Computed values

CoP in Pnma was studied in HSEsol, where its net magnetic moment equals 0.2 μB/atom.
Within BLYP, orthorhombic perovskite FeSmO3 (remark: in its own antiferromagnetic order; 4f moments left out) is found to have a net magnetic moment of 0.0 μB/atom. As measured, it has a saturation moment per atom of 0.0082 μB (orthoferrite, in a saturating field, weak ferromagnetic moment of canted antiferromagnet).
beta-AuTi3 was studied in vdW-DF2, where its net magnetic moment equals 0.0 μB/atom.
rock-salt EuTe was studied in HSE06+D3, where its net magnetic moment equals 3.5 μB/atom.